DFT results

F8GeZn3 (space group Cm, No. 8) / r2SCAN / number of electrons in occupied 2p states per F atom 5.7 / occupied F 2p band center relative to the valence band maximum -3.52 eV
CoMnNiSb (space group F-43m, No. 216) / r2SCAN / number of electrons in occupied 3d states per Mn atom 5.7 / occupied Mn 3d band centre relative to E_F -3.22 eV / number of electrons in occupied 3d states per Co atom 7.9 / occupied Co 3d band centre relative to E_F -2.83 eV / number of electrons in occupied 3d states per Ni atom 9.0 / occupied Ni 3d band centre relative to E_F -2.68 eV
Pd4In3Ga (space group R3) / r2SCAN / number of electrons in occupied 4d states per Pd atom 9.3 / occupied Pd 4d band centre relative to E_F -3.13 eV / number of electrons in occupied 5s states per In atom 1.0 / occupied In 5s band centre relative to E_F -6.08 eV / number of electrons in occupied 5p states per In atom 2.0 / occupied In 5p band centre relative to E_F -3.65 eV
Ba2CoLa2O12Te2 (space group R-3, No. 148) / r²SCAN+U / number of electrons in occupied 3d states per Co atom 7.2 / occupied Co 3d band center relative to the valence band maximum -2.46 eV / number of electrons in occupied 5s states per Te atom 0.7 / occupied Te 5s band center relative to the valence band maximum -9.27 eV / number of electrons in occupied 5p states per Te atom 1.2 / occupied Te 5p band center relative to the valence band maximum -5.38 eV